When AlGa2P3 (No. 156) is calculated with PW91, the volume is 21.1 Å3/atom. We ran PET-OMAD-S (machine-learned potential) on SnPb3Se4 (No. 160) and found that its volume is 28.1 Å3/atom.